Calculated properties

a-In–Ga–Zn–O with cation ratio In:Ga:Zn = 2:1:1, O atom (bonded to 2 In and 2 Zn; 2.83 Å from the defect) at interstitial H (charge -1; as a hydroxyl; nearest metals Ga at 2.3 Å, Zn at 2.5 Å, In at 2.7 Å, In at 2.8 Å and Zn at 2.8 Å); HSE06 on r2SCAN geometries (remark: such values missed their lab check; a learned potential made the glass; it may ionize in a larger cell; metals trap two of the electrons, and in HSE06 such forms are almost never as stable as charge +1; includes a lasting rearrangement of the glass); ¹⁷O NMR quadrupolar coupling parameter C_Q: -2.51 MHz
a-In–Ga–Zn–O with cation ratio In:Ga:Zn = 1:3:2, O atom (bonded to 1 In and 2 Ga at 1.82 to 2.09 Å), quenched structure 5, no defects; DFT-r2SCAN (remark: such values missed their lab check; a learned potential made the glass); ¹⁷O NMR quadrupolar coupling parameter C_Q: 6.07 MHz; EFG asymmetry parameter η: 0.36
amorphous InGaZnO4, O atom (bonded to 1 In and 2 Ga at 1.81 to 2.09 Å), defect-free, quenched sample 5; r2SCAN with semicore states (remark: such values missed their lab check; a learned potential made the glass); ¹⁷O NMR quadrupolar coupling parameter C_Q: 5.42 MHz
amorphous oxide of Ga and Zn in the atomic ratio 1:1, O atom (bonded to 2 Ga and 2 Zn; 3.24 Å from the defect) at an O vacancy holding one H (charge -1; as H on metal; the missing O was bonded to 2 Ga and 1 Zn; nearest metals Ga at 1.9 Å, Zn at 1.9 Å, Ga at 2.4 Å, Zn at 3.2 Å and Ga at 3.3 Å); DFT-r2SCAN (remark: such values missed their lab check; a learned potential made the glass; metals trap two of the electrons, and in HSE06 such forms are almost never as stable as charge +1); ¹⁷O NMR quadrupolar coupling parameter C_Q: 2.39 MHz; EFG asymmetry parameter η: 0.61
a-In–Ga–Zn–O with cation ratio In:Ga:Zn = 1:3:6, O atom (bonded to 1 In and 3 Zn at 1.93 to 2.12 Å), quenched structure 3, no defects; DFT-r2SCAN (remark: such values missed their lab check; a learned potential made the glass); ¹⁷O NMR quadrupolar coupling parameter C_Q: 1.79 MHz; EFG asymmetry parameter η: 0.28
amorphous Ga-Zn oxide (Ga:Zn = 5:1), O atom (bonded to 3 Ga at 1.85 to 1.97 Å) (the lower in coupling of 2 such), defect-free, quenched sample 2; LAK on r2SCAN geometries (remark: such values missed their lab check; a learned potential made the glass); ¹⁷O NMR quadrupolar coupling parameter C_Q: 5.36 MHz
amorphous oxide of Ga and Zn in the atomic ratio 2:1, O atom (bonded to 2 Ga and 1 Zn; 2.90 Å from the defect) at an O vacancy (charge 0; the missing O was bonded to 3 Ga; nearest metals Ga at 1.4 Å, Ga at 1.6 Å, Ga at 2.3 Å, Zn at 3.2 Å and Ga at 3.3 Å); DFT-r2SCAN (remark: such values missed their lab check; a learned potential made the glass); ¹⁷O NMR quadrupolar coupling parameter C_Q: 5.82 MHz; EFG asymmetry parameter η: 0.26
amorphous In-Ga-Zn oxide (In:Ga:Zn = 4:1:1), O atom (bonded to 3 In and 1 Zn; 3.32 Å from the defect) at an O vacancy (charge +2; the missing O was bonded to 3 In and 1 Ga; nearest metals In at 2.2 Å, In at 2.3 Å, In at 2.4 Å, Ga at 2.4 Å and In at 3.1 Å); DFT-r2SCAN (remark: such values missed their lab check; a learned potential made the glass); ¹⁷O NMR quadrupolar coupling parameter C_Q: 2.85 MHz; EFG asymmetry parameter η: 0.36